vapor-phase ligand metathesis of TiHCl3 with BH3 giving TiH2Cl2 and BH2Cl; collision-limit rate theory on PW6B95-D3(BJ)//ωB97X-D3(BJ) (remark: not checked against measurements; no saddle was found, and the real rate may be far lower; the pair may be trapped as a complex); upper limit to log₁₀ k at 100 °C (high-pressure limit, k in cm³ molecule⁻¹ s⁻¹): -21.8; upper limit to log₁₀ k at 200 °C (high-pressure limit, k in cm³ molecule⁻¹ s⁻¹): -18.9; upper limit to log₁₀ k at 300 °C (high-pressure limit, k in cm³ molecule⁻¹ s⁻¹): -17.0; upper limit to log₁₀ k at 400 °C (high-pressure limit, k in cm³ molecule⁻¹ s⁻¹): -15.7
the gas-phase protolysis MoH(O)2Cl + H2 → MoH2(O)2 + HCl; collision-limit rate theory on PW6B95-D3(BJ)//ωB97X-D3(BJ) (remark: the same calculation in ωB97M-V missed its lab check on rates; no saddle was found, and the real rate may be far lower); upper limit to log₁₀ k at 100 °C (high-pressure limit, k in cm³ molecule⁻¹ s⁻¹): -28.5; upper limit to log₁₀ k at 200 °C (high-pressure limit, k in cm³ molecule⁻¹ s⁻¹): -24.3; upper limit to log₁₀ k at 300 °C (high-pressure limit, k in cm³ molecule⁻¹ s⁻¹): -21.5; upper limit to log₁₀ k at 400 °C (high-pressure limit, k in cm³ molecule⁻¹ s⁻¹): -19.6
vapor-phase ligand metathesis of HfH3I with AlH3 giving HfH4 and AlH2I; collision-limit rate theory on r2SCAN-D4//ωB97X-D3(BJ) (remark: not checked against measurements; no saddle was found, and the real rate may be far lower; the pair may be trapped as a complex); upper limit to log₁₀ k at 100 °C (high-pressure limit, k in cm³ molecule⁻¹ s⁻¹): -17.2; upper limit to log₁₀ k at 200 °C (high-pressure limit, k in cm³ molecule⁻¹ s⁻¹): -15.5; upper limit to log₁₀ k at 300 °C (high-pressure limit, k in cm³ molecule⁻¹ s⁻¹): -14.5; upper limit to log₁₀ k at 400 °C (high-pressure limit, k in cm³ molecule⁻¹ s⁻¹): -13.7
ScCl3 + HBr → ScBrCl2 + HCl (gas-phase protonolysis); collision-limit rate theory on ωB97M-V//ωB97X-D3(BJ) (remark: this method missed its lab check on rates; no saddle was found, and the real rate may be far lower); upper limit to log₁₀ k at 100 °C (high-pressure limit, k in cm³ molecule⁻¹ s⁻¹): -9.6; upper limit to log₁₀ k at 200 °C (high-pressure limit, k in cm³ molecule⁻¹ s⁻¹): -9.6; upper limit to log₁₀ k at 300 °C (high-pressure limit, k in cm³ molecule⁻¹ s⁻¹): -9.6; upper limit to log₁₀ k at 400 °C (high-pressure limit, k in cm³ molecule⁻¹ s⁻¹): -9.5
the gas-phase ligand exchange ScH2Cl + SiH4 → ScH3 + SiH3Cl; collision-limit rate theory on CCSD(T)//ωB97X-D3(BJ) (remark: not checked against measurements; no saddle was found, and the real rate may be far lower); upper limit to log₁₀ k at 100 °C (high-pressure limit, k in cm³ molecule⁻¹ s⁻¹): -30.5; upper limit to log₁₀ k at 200 °C (high-pressure limit, k in cm³ molecule⁻¹ s⁻¹): -26.0; upper limit to log₁₀ k at 300 °C (high-pressure limit, k in cm³ molecule⁻¹ s⁻¹): -23.1; upper limit to log₁₀ k at 400 °C (high-pressure limit, k in cm³ molecule⁻¹ s⁻¹): -21.0
Hf(CH3O)4 + OH → Hf(CH3O)3(HCHO) + H2O (abstraction, gas phase); collision theory for hard spheres 5 Å across (remark: not checked against measurements; no saddle was found, and the real rate may be far lower); upper limit to log₁₀ k at 100 °C (high-pressure limit, k in cm³ molecule⁻¹ s⁻¹): -9.3; upper limit to log₁₀ k at 200 °C (high-pressure limit, k in cm³ molecule⁻¹ s⁻¹): -9.2; upper limit to log₁₀ k at 300 °C (high-pressure limit, k in cm³ molecule⁻¹ s⁻¹): -9.2; upper limit to log₁₀ k at 400 °C (high-pressure limit, k in cm³ molecule⁻¹ s⁻¹): -9.1
the gas-phase protolysis Mo(CH3O)2Cl2 + CH3OH → Mo(CH3O)3Cl + HCl; collision-limit rate theory on PBE0-D3(BJ)//ωB97X-D3(BJ) (remark: the same calculation in ωB97M-V missed its lab check on rates; no saddle was found, and the real rate may be far lower); upper limit to log₁₀ k at 100 °C (high-pressure limit, k in cm³ molecule⁻¹ s⁻¹): -14.5; upper limit to log₁₀ k at 200 °C (high-pressure limit, k in cm³ molecule⁻¹ s⁻¹): -13.7; upper limit to log₁₀ k at 300 °C (high-pressure limit, k in cm³ molecule⁻¹ s⁻¹): -13.2; upper limit to log₁₀ k at 400 °C (high-pressure limit, k in cm³ molecule⁻¹ s⁻¹): -12.8
gas-phase abstraction Si(CH3)3(N(CH3)2) + Br → Si(CH3)3(N(CH2)(CH3)) + HBr; collision-limit rate theory on ωB97M-V//ωB97X-D3(BJ) (remark: no saddle was found, and the real rate may be far lower); upper limit to log₁₀ k at 100 °C (high-pressure limit, k in cm³ molecule⁻¹ s⁻¹): -10.4; upper limit to log₁₀ k at 200 °C (high-pressure limit, k in cm³ molecule⁻¹ s⁻¹): -9.9; upper limit to log₁₀ k at 300 °C (high-pressure limit, k in cm³ molecule⁻¹ s⁻¹): -9.6; upper limit to log₁₀ k at 400 °C (high-pressure limit, k in cm³ molecule⁻¹ s⁻¹): -9.5
vapor-phase ligand metathesis of Hf(C2H5)2F2 with Zn(C2H5)2 giving Hf(C2H5)3F and Zn(C2H5)F; collision-limit rate theory on PW6B95-D3(BJ)//ωB97X-D3(BJ) (remark: not checked against measurements; no saddle was found, and the real rate may be far lower; one step's saddle wasn't found in DFT); upper limit to log₁₀ k at 100 °C (high-pressure limit, k in cm³ molecule⁻¹ s⁻¹): -26.8; upper limit to log₁₀ k at 200 °C (high-pressure limit, k in cm³ molecule⁻¹ s⁻¹): -23.3; upper limit to log₁₀ k at 300 °C (high-pressure limit, k in cm³ molecule⁻¹ s⁻¹): -20.9; upper limit to log₁₀ k at 400 °C (high-pressure limit, k in cm³ molecule⁻¹ s⁻¹): -19.2